Calculated properties

MgCdTe2 (Pmc21); r²SCAN+rVV10 and r²SCAN; C11 58.9 GPa; C12 33.9 GPa; C13 28.3 GPa; C22 57.4 GPa; C23 27.7 GPa; C33 67.7 GPa